Simulation summary

Crystal  Symmetry  Theory  Result  experiment
Pd6PH2  P21/m  r²SCAN  density 10.12 g/cc; energy above the lowest-energy combination of other phases 34 meV per atom; cohesive energy Ec 3.88 eV/atom; DOS at the Fermi level 0.35 per eV per atom  -
As₂Te₃  P3̄m1, No. 164  r2SCAN+rVV10  density 6.19 g/cc; energy above the lowest-energy combination of other phases 19 meV per atom; cohesive energy Ec 2.71 eV/atom  As2Te3 (C2/m): cohesive energy = 2.64 eV per atom (heats of formation); As2Te3 (monoclinic, C2/m): density = 6.25 g/cm³